Calculated properties

Cs2O8IBr (#119) by DFT-LDA → electron band mass 0.47 m₀
InGa4As4P (Imm2) by DFT (PBEsol) → electron band mass 0.03 m₀
RhAcH6 (#166) by r2SCAN meta-GGA → electron band mass 0.51 m₀
Al4P3As (#38) by r2SCAN meta-GGA → electron band mass 0.31 m₀
Al5P3As2 (#44) by WC (remark: doubtful) → electron band mass 0.33 m₀
PbCa2Te3 (#164) by mTASK → electron band mass 0.37 m₀
GaAgGeO4 (#82) by DFT (PBEsol) → electron band mass 0.30 m₀
Cs2V2Br5Cl (Amm2) by r2SCAN meta-GGA (remark: not the ground state; doubtful) → electron band mass 2.00 m₀
BeCsBr3 (#36) by MS2 → electron band mass 0.38 m₀
MgGeN2 (#156) by r2SCAN meta-GGA → electron band mass 0.16 m₀
Al4BAs5 (R3m) by TASK → electron band mass 0.13 m₀
YAgS2 (P-421m) by TASK → electron band mass 0.49 m₀
Al4NP3 (#8) by r2SCAN meta-GGA → electron band mass 0.36 m₀
Ba2TiOS3 (Immm) by optB88-vdW (remark: doubtful) → electron band mass 0.96 m₀
Ca3SrO4 (#215) by DFT (PBEsol) → electron band mass 0.41 m₀
Te2P2S (#166) by DFT (PBEsol) → electron band mass 0.09 m₀